LaNiB3O7 [Cmme] by r²SCAN+U shifted to the HSE06 gap -> lowest photon energy with direct absorption coefficient α_dir ≥ 1 μm⁻¹ 5.29 eV, calculated absorption threshold measured from the band-gap energy 0.16 eV, lowest photon energy with direct absorption coefficient α_dir ≥ 10 μm⁻¹ 6.04 eV, 589 nm absorption coefficient due to k-conserving transitions 0.00 per μm, ideal PCE at 0.5 μm absorber thickness (direct transitions only) 0.0 %
Ba3Sr3Sb2N2 [P63/mmc] by r²SCAN+rVV10 -> shortest Sr–N distance 2.58 Å, shortest Ba–N distance 2.68 Å, shortest Ba–Sb distance 3.71 Å, shortest Sr–Sb distance 3.71 Å
Ag3CdF7 [Cm] by r²SCAN -> volume per atom 14 Å³/atom
ZrTiPdAu [P4mm] by r²SCAN -> (ρλ)_max (worst transport axis) 26.0 ×10⁻¹⁶ Ω m²
SrAg2Te2 [C2/c] by r²SCAN+rVV10 -> electron effective mass 0.39 m₀
KCo(HCO2)3 [P6322] by r²SCAN+U -> magnetization M 0.0 μB/atom
IrZn2 [P4/mmm] by r²SCAN -> calculated band gap with SOC 0.00 eV [experimental value: IrZn2 (phase not stated): band gap = 0 eV (a metal, no gap)]
Ca9O2F14 [P-3] by r²SCAN -> 11 component of the elastic stiffness tensor in Voigt notation 130 GPa, 12 component of the elastic stiffness tensor in Voigt notation 55.0 GPa, 13 component of the elastic stiffness tensor in Voigt notation 60.6 GPa, 33 component of the elastic stiffness tensor in Voigt notation 117 GPa, 44 component of the elastic stiffness tensor in Voigt notation 38.2 GPa, 14 component of the elastic stiffness tensor in Voigt notation -1.3 GPa
MnFeTi2O6 [P1] by HSE -> calculated band-gap energy 2.6 eV
K3USb3Se8 [R-3m] by r²SCAN+rVV10 shifted to the HSE06 gap -> n_o(589 nm) 3.42, refractive index along the c axis at 589 nm 2.79
La2CuS4 [P21/m] by r²SCAN -> spectral width of the hyperbolic regime 1.23 eV, mean ε2 over 800–2500 nm (interband only, no Drude term) 0.38
V2W5Mo [Pbam] by r²SCAN -> real part of the dielectric function at 633 nm -1.9, ε_2 at 633 nm 25